DFT results

Task: estimate the PBE0-D3(BJ)//ωB97X-D3(BJ) result for the gas-phase abstraction Ru(EtCp)2 + OH → Ru(cyclo[C(CHCH3)CHCHCHCH])(EtCp) + H2O (remark: the same calculation in ωB97M-V missed its lab check on transition metals' reaction enthalpies).
Answer: reaction enthalpy at 298 K -117.6 kJ/mol